When the transformation of H₂O plus Si(OH)₂(CH₂OH)(OSiH₃) into Si(OH)₃(CH₂OH) plus SiH₃(OH) under aqueous conditions (undissociated molecules at 1 mol/L in pure water, no explicit solvent) is calculated with ωB97M-V/SMD//B3LYP-D4 (remark: checked against only a few measurements), the ΔG at 25 °C is 6.1 kJ/mol and the electronic reaction energy is 20.7 kJ/mol.

We ran HSE06-D3(BJ)//r2SCAN+rVV10 on the reaction Br* + H* → HBr(g) (recombinative desorption) at the two atoms of one dimer (Ge-Br and Ge-H) on Ge(001)-(2×1):Cl surface, apart from the reacting sites (2.56 nm² cell) (remark: r2SCAN+rVV10 missed its lab check on barriers) and found that its E_act is 1.57 eV, its E_b,rev referenced to the adsorbed products is 0.08 eV and its max(E_j − E_i) over all states i and later states j of the reaction path, including the desorbed state is 2.16 eV.

We ran LAK on r2SCAN geometries on the 102 O atoms in amorphous In-Ga-Zn oxide (In:Ga:Zn = 2:3:1) (defect-free, quenched sample 6) (remark: such values missed their lab check; a learned potential made the glass) and found that its mean absolute ¹⁷O quadrupolar coupling constant C_Q over all sites is 3.83 MHz, its mean abs(C_Q) of ¹⁷O (68 sites, O–metal CN = 3) is 4.54 MHz and its mean abs(C_Q) of ¹⁷O (33 sites, O–metal CN = 4) is 2.33 MHz.

When the aqueous equilibrium [Co(H2O)6]²⁺ + C6H6NO6³⁻ ⇌ [Co(C6H6NO6)(H2O)2]⁻ + 4 H2O (ligand, in any protonation state: nitrilotriacetate) is calculated with ωB97M-V/C-PCM//B3LYP-D4 with no outer waters (remark: the same calculation in ωB97M-V/SMD missed its lab check), the log10 K_assoc at T = 25 °C is 41.3.

We ran r2SCAN-D4/SMD//B3LYP-D4 on the aqueous oxidation of the Si-As bond of SiH2(OH)-AsH2 (a cluster model of arsenic-doped silicon) by ClO⁻ (3 further explicit waters, etchant at 1 mol/L, one-step oxidation) (remark: this method missed its lab check) and found that its free energy of the pre-reaction complex with respect to the isolated reactants at 25 °C is 11.9 kJ/mol, its Gibbs energy of the transition state relative to the separated reactants (Si-O forms, As-O forms, Si-As breaks and O-Cl breaks, 25 °C) is 32.6 kJ/mol and its Gibbs free energy change from the separated reactants to the product complex at 25 °C is -342.3 kJ/mol.

When an extra Rh atom in silicon-rich hydrogenated amorphous silicon nitride (SiN:H) with 13% H (mean over cells' lowest sites) is calculated with HSE06 on r2SCAN geometries (remark: not checked against measurements; the glass is a bond-switching model), the E(+/0) - E_VBM is 1.29 eV and the E(0/-) - E_VBM is 1.43 eV.

When adsorbed MoI₄ on tetragonal MoSi₂(112) (Si termination, 19.4 Mo/nm² preadsorbed) (1.24 nm² cell) is calculated with rev-vdW-DF2 (remark: this method missed its lab check on clean surfaces; the surface itself rearranges; the layer rearranges into a lower form than its reference; an adsorbed state may be short-lived; it may split as it lands), the adsorption energy ΔE_ads (exothermic negative) is -8.63 eV.

When a Ga atom (in Cl2Ga; bonded to 2 Cl, and to Ta of the surface) of reacted GaCl3 (split into Cl2Ga (on Ta) and Cl (on Ta)) on bare cubic TaN(100), distorted (coverage 0.65 per nm²) is calculated with r2SCAN+rVV10 (remark: the thin slab distorts; the surface is metastable, as it has a lower form; other products may be lower), the distance from Ga to its nearest bonded Cl neighbour is 2.52 angstrom, the longest Ga-Cl bond distance is 2.58 angstrom, the Ga–Ta(surf) bond length is 2.78 angstrom and the height relative to the topmost heavy atom of the surface before adsorption is 1.9 angstrom.

When a Cu dopant on an In site in cubic Al₃InP₄ (P4̄3m, #215) (an ordered alloy) is calculated with DD-RSH-CAM (remark: this method missed its lab check on levels), the luminescence band width at 300 K for capture of a hole by the defect with charge -2 is 0.24 eV.

We ran PBEsol on HSE06 geometries on an Os dopant on a Si site in beta-silicon nitride (charge +2, spin 1, about Cs symmetry, nucleus: Si with 4 N at 1.71 to 1.80 Å, 3.26 Å from the atom with the most spin, mean of 2 alike) (remark: the ground state is unsure) and found that its Voronoi spin population of the atom is 0.013 electrons.

When gaseous CaCl (name: calcium monochloride) is calculated with binary-encounter-Bethe (BEB) theory on G0W0 levels//ωB97X-D3(BJ) (remark: this method missed its lab check), the maximum total electron-impact ionization cross section is 8.64 Å².

We ran optB88-vdW//rev-vdW-DF2 on the reaction CHCHCCHCH2CHC* → CCHCH2CHCCHC* + H* on Pt(111) (remark: the same calculation in rev-vdW-DF2 missed its lab check) and found that its activation energy (E_a) relative to the adsorbed reactant state is 0.96 eV.

When the C–Sc complex (C_O–Sc_Hf) in monoclinic hafnium oxide (P2₁/c, #14) (charge 0, spin 1/2, on the O site with 3 Hf at a mean 2.08 Å, about C1 symmetry, nucleus: Sc with 6 O at 2.11 to 2.22 Å and 1 C at 2.29 Å, part of the defect, 2.29 Å from the atom with the most spin) is calculated with r2SCAN on HSE06 geometries (remark: not checked against measurements), the eQV_zz/h at the ⁴⁵Sc nucleus is -9.41 MHz.

We ran HSE06//r2SCAN+rVV10 on the removal of one surface atom as GaBr3(g) on initially clean GaAs(110) with 8.9 adsorbed HBr molecules per nm² (1.35 nm² cell) (remark: not checked against measurements; a rebuilt layer, which a real surface needn't reach; an upper bound) and found that its energy of removal at the most favourable site found, using surface ligands where any are needed is 0.41 eV.

We ran r2SCAN on a Te substitutional in diamond cubic silicon (neutral) (remark: rough, as its electronic state depends on the k-points) and found that its Te off-site displacement Δr is 0.04 angstrom.

We ran LC-ωPBE-D3(BJ)/SMD//B3LYP-D4 with no outer waters on the aqueous equilibrium [MoO4]²⁻ + C6H6O ⇌ [MoO3(C6H5O)(OH)]²⁻ (ligand, in any protonation state: phenolate) (remark: not checked against measurements, and ωB97M-V/SMD's mean absolute error on binding constants is 9.3 log units) and found that its log K at 25 °C is -8.3.

We ran r2SCAN on Cu migration by the vacancy mechanism in Ru2Al3 (I4/mmm) (on Ru's site, paired with a vacancy of Ru) and found that its QTAIM (Bader) net atomic charge of Cu at the saddle point is -1.08 e, its μ(Cu) at the transition state is 0 Bohr magnetons, its V_rel (saddle point) is 3.4 Å³, its closest Cu-Al contact in the saddle-point configuration is 2.54 angstrom and its closest Cu-Ru contact in the saddle-point configuration is 2.89 angstrom.

We ran LAK with a full core hole on r2SCAN geometries on an O atom (neighbours Ga at 2.02 Å (which has 5 O), In at 2.08 Å (6 O), In at 2.14 Å (6 O), In at 2.64 Å (6 O)) in amorphous ternary oxide containing indium and gallium in a mole ratio of 3 to 1 (defect-free, quenched sample 5, 1 eV broadening, energy scale calibrated to ZnO's measured peak) (remark: such values missed their lab check; a learned potential made the glass) and found that its O K-edge absorption onset at a cross section of 0.25 Mb is 531.35 eV, its spectral centroid E_c of the oxygen K-edge absorption in the range 528 to 548 eV is 538.61 eV, its photon energy of the 1st of 2 absorption maxima at the oxygen K edge is 533.8 eV and its O K-edge absorption peak energy (2nd of 2 peaks) is 540.2 eV.

When vacancy-mediated Si diffusion in trigonal Al₃Ni₂ (P3̄m1, #164) (on Al's site, paired with a vacancy of Al, rich limits set by the pure elements or spontaneous vacancies, ignoring other compounds) is calculated with RPBE on r2SCAN geometries (remark: the same calculation in r2SCAN missed its lab check; diffusion in real samples may be far faster), the activation energy for diffusion including vacancy formation in the nickel-rich limit is 2.68 eV and the activation energy for diffusion including vacancy formation in the aluminum-rich limit is 3.67 eV.

We ran optB88-vdW//rev-vdW-DF2 on H elimination, SiH₃N(C(CH₃)(NCH₃))(CH₃)* → SiH₂N(C(CH₃)(NCH₃))(CH₃)* + H*, on Sc/Si-terminated ScSi(010) (c < a < b axis convention) (remark: the same calculation in rev-vdW-DF2 missed its lab check; it probably has a faster way to split) and found that its activation energy (E_a) relative to the adsorbed reactant state is 0.29 eV and its apparent activation barrier, referenced to the gas-phase reactant is -2.17 eV.

We ran PBEsol on O diffusion along the Σ7 (0001) twist grain boundary in hcp Ru (remark: the same calculation in r2SCAN missed its lab check) and found that its ΔE_sub of O relative to the most stable O state there is 0.71 eV and its energy of the O interstitial relative to the lowest-energy O configuration there is 0.00 eV.

We ran r2SCAN on an In atom (bonded to 6 O; 3.52 Å from the defect) at an O vacancy holding two H (charge +2; as one H on metal and a hydroxyl; the missing O was bonded to 3 In and 1 Ga; nearest metals In at 2.0 Å, In at 2.2 Å, Ga at 2.4 Å, In at 2.8 Å and In at 3.8 Å) in amorphous ternary oxide containing indium and gallium in a mole ratio of 1 to 1 (remark: such values missed their lab check, which had only other elements; a learned potential made the glass) and found that its ¹¹⁵In NQCC (C_Q) is -98 MHz and its asymmetry η_Q of the quadrupole coupling tensor is 0.16.

We ran r2SCAN+rVV10 on the band of the rock of CH3 bonded to C (mixed with the twist of CH2 bonded to C and Zn; the higher in wavenumber of 2 such; one mode per cell) at the reacting site after the step O-SiMe3* + ZnEt2 → O-ZnEt* + SiMe3Et (earlier: SiMe3(NMe2) binds at O-H and loses NMe2 as HNMe2) on Q³ α-cristobalite SiO₂(101) surface (4.9 SiOH nm⁻²) (1.6 nm² cell) (remark: the product may have lower forms) and found that its contribution of the assigned motion to the band is 43 %.

When randomly placed Al atoms on Si sites in NiSi (Pnma) (3.1 per 100 lattice sites, or 6% of the Si sites, atoms at rest, averaged over directions) is calculated with PBEsol + Kubo-Greenwood (remark: the extrapolation to zero broadening is over 20% unsure), the ρ_0 is 6.8 μΩ·cm and the residual resistivity per unit defect concentration is 2.2 μΩ cm per % of sites.

When an O atom (bonded to 3 Ga at 1.86 to 1.90 Å) (the lower in coupling of 2 such) in amorphous ternary oxide containing gallium and zinc in a mole ratio of 1 to 1 (defect-free, quenched sample 3) is calculated with LAK on r2SCAN geometries (remark: such values missed their lab check; a learned potential made the glass), the ¹⁷O quadrupole coupling constant (C_Q) is 5.48 MHz.

We ran PW6B95-D3(BJ)//ωB97X-D3(BJ) on the gas-phase abstraction Ta(CH3)3Cl2 + F → Ta(CH2)(CH3)2Cl2 + HF (remark: the same calculation in ωB97M-V missed its lab check on transition metals' reaction enthalpies) and found that its reaction enthalpy ΔH_r (298 K) is -157.2 kJ/mol.

We ran r2SCAN+rVV10 on La-substituted polar orthorhombic HfO₂ with La on 6.25% of cation sites and 1.56% of the O sites vacant to compensate it ((001) film at +1% biaxial strain, one quasi-random Hf30La2O63 cell, uniform polarization reversal with oxygen crossing the cation planes, through Pbcm) (remark: this method missed its lab check; real films switch at far lower fields) and found that its theoretical intrinsic coercivity from the steepest slope of the polarization-reversal path, forward is 17.3 MV/cm and its E_c,int from the path's maximum slope, backward direction is 17.1 MV/cm.

We ran ωB97X-D3(BJ) on the metathesis reaction VOCl₃ + Al(C₂H₅)₃ → VO(C₂H₅)Cl₂ + Al(C₂H₅)₂Cl in the gas phase and found that its reaction entropy ΔS_r (298 K, 1 bar) is 15.7 J/(mol K) and its zero-point energy difference (products minus reactants) is 1.5 kJ/mol.

When the Fe–N complex (Fe_Ga–Nᵢ) in wurtzite gallium nitride (net spin 4 μB at charge +2 and 3 μB at charge +1) is calculated with r2SCAN (remark: the spin is unsure; may be a broken-symmetry spin state; one charge would lose its carrier to a band; from an extrapolated curve; such values missed their lab check), the reorganization energy in charge state +2, from the optimized geometry of charge state +1 is 0.61 eV and the Huang–Rhys factor for lattice relaxation after the charge-state change +1 → +2, evaluated in charge state +2 is 19.

We ran r2SCAN with semicore states on an O atom (bonded to 3 In at 2.11 to 2.24 Å) in amorphous In-Zn oxide (In:Zn = 2:1) (defect-free, quenched sample 4) (remark: such values missed their lab check; a learned potential made the glass) and found that its ¹⁷O quadrupole coupling constant (C_Q) is -3.82 MHz.

We ran ωB97M-V/SMD//B3LYP-D4 on H₃PO₄-induced Si–C bond scission in Si(OSiH₃)₂(OH)–CH₃ (low-k OSG cluster model) in water (3 further explicit waters, etchant at 1 mol/L, a second alternative to the lowest path found, dissociative path) (remark: this method missed its lab check; rough, as a constrained structure stands in for a saddle) and found that its Gibbs free energy barrier at 25 °C (largest rise from the reactants or any preceding minimum) is 195.5 kJ/mol.

We ran optB88-vdW//rev-vdW-DF2 on Hf(NH)F₂(ads) → HfNF₂(ads) + H(ads) on HfN(100) with mixed Hf/N termination (remark: this method puts whole depositions too far uphill) and found that its reaction energy for separately adsorbed reactants and products is 0.02 eV.